Calculations on a neutral indium monovacancy in InGaPAs (R3m) (28-atom cell, from the pure elements) with PET-OMat-S (machine-learned potential) yield an E_f of 2.4 eV. With optB88-vdW, we obtain for a neutral germanium monovacancy (next to 4 Si) in SnGeSi (P3m1) (24-atom cell, from the pure elements) (remark: doubtful: it includes the strain energy of another functional's geometry) an E_f of 1.4 eV. With r2SCAN, we obtain for neutral antisite ruthenium on the lithium sublattice in LiRuZn2 (Fm-3m) (32-atom cell, from the pure elements) an E_f of 0.7 eV. Calculations on neutral antisite tungsten on the selenium sublattice in a sheet of WSeTe (36-atom cell, from the pure elements) with r2SCAN yield an E_f of 6.1 eV. With PBE, we obtain for neutral antisite aluminum on the gallium sublattice in ScGaAl2N4 (P3m1) (32-atom cell, from the pure elements) (remark: doubtful: it includes the strain energy of another functional's geometry) an E_f of -2.0 eV. With PBEsol, we obtain for a neutral Cl vacancy (site 2 of 3) in Cs6Cl5Br (Cmmm) (24-atom cell, from the pure elements) an E_f of 4.5 eV. With PET-MAD-S 1.6 (machine-learned potential), we obtain for a neutral interstitial nitrogen atom in NbVC2 (R-3m) (28-atom cell, from the pure elements) an E_f of 2.8 eV. With PBEsol, we obtain for a neutral interstitial hydrogen atom in ordered AlP0.5As0.5 (P-4m2) (32-atom cell, from the pure elements) an E_f of 1.8 eV. With vdW-DF-C09, we obtain for neutral antisite cadmium on the sodium sublattice in NaCdSb (Pnma) (24-atom cell, from the pure elements) (remark: doubtful: it includes the strain energy of another functional's geometry) an E_f of 1.6 eV. With optB86b-vdW, we obtain for a neutral nitrogen monovacancy in HfZrCN (P4/mmm) (32-atom cell, from the pure elements) (remark: doubtful: it includes the strain energy of another functional's geometry) an E_f of 4.1 eV. Calculations on a neutral Se-on-S antisite in Ga4Se3S (P3m1) (32-atom cell, from the pure elements) with PBE+D3(BJ) yield an E_f of 0.3 eV. Calculations on a neutral interstitial hydrogen atom in LiMnO2 (lithium manganese dioxide) (Fddd) (32-atom cell, from the pure elements) with WC (remark: doubtful: it includes the strain energy of another functional's geometry) yield an E_f of 1.1 eV. Calculations on a neutral Te vacancy (site 4 of 4) in CdZnTe2 (P1) (32-atom cell, from the pure elements) with PBEsol yield an E_f of 2.6 eV. With PW91, we obtain for a neutral aluminum monovacancy (next to 6 Al and 4 Ni) in Rh2Ni3Al10 (P4/mmm) (30-atom cell, from the pure elements) (remark: doubtful: it includes the strain energy of another functional's geometry) an E_f of 1.2 eV. With rev-vdW-DF2, we obtain for a neutral titanium monovacancy in TiTaAlC (P63mc) (32-atom cell, from the pure elements) (remark: doubtful: it includes the strain energy of another functional's geometry) an E_f of 4.9 eV. With r2SCAN, we obtain for a neutral potassium monovacancy (site 2 of 2) in K2WO4 (potassium orthotungstate) (C2/m) (28-atom cell, from the pure elements) an E_f of 5.7 eV. Calculations on a neutral indium monovacancy (site 6 of 6) in In6AlP2As5 (P1) (28-atom cell, from the pure elements) with MACE-MPA-0+D3(BJ) (machine-learned potential) yield an E_f of 2.4 eV. With PBE+D3, we obtain for a neutral germanium monovacancy (site 2 of 3) in ordered Sn1.5Ge1.5N4 (Pm) (28-atom cell, from the pure elements) (remark: doubtful: it includes the strain energy of another functional's geometry) an E_f of 6.8 eV. Calculations on a neutral W vacancy in TaWS2Se2 (P3m1) (24-atom cell, from the pure elements) with rev-vdW-DF2 yield an E_f of 5.0 eV. Calculations on neutral antisite aluminum on the indium sublattice (7-fold site) in In2GaAlO6 (Cm) (30-atom cell, from the pure elements) with PBEsol yield an E_f of -3.3 eV. With WC, we obtain for neutral interstitial silicon in ordered Ge0.2Si0.8 (Cm) (30-atom cell, Si-rich) (remark: doubtful: it includes the strain energy of another functional's geometry) an E_f of 3.4 eV. With PBEsol, we obtain for a neutral Mo-on-Ti antisite in TiMoC (P3m1) (27-atom cell, from the pure elements) (remark: doubtful: it includes the strain energy of another functional's geometry) an E_f of 0.8 eV. Calculations on a neutral lithium monovacancy (site 1 of 2) in Li2Co3NbO8 (P63mc) (28-atom cell, from the pure elements) with PBE yield an E_f of 3.8 eV. With PET-OMAD-S (machine-learned potential), we obtain for neutral antisite antimony on the aluminum sublattice in Ga2AlAsSb2 (Imm2) (30-atom cell, from the pure elements) an E_f of 1.5 eV.